Calculated properties

Formula	Case	Functional	Remark	net areal density of Pt atoms added per cycle at 200 °C [atoms/nm²]
thermal ALD of Pt on Pt(111) from Pt(MeCp)(CH3)3, then O2, then NH3	doses: 10 Pa for 2 s then 100 Pa for 10 s then 100 Pa for 10 s, with 5 s purges	a mean-field microkinetic model on rev-vdW-DF2 (worse than guessing on published processes)	this model missed its lab check; the model has no sink for the precursor's carbon, so any that stays limits growth; self-limited growth, with solid C favoured	0.57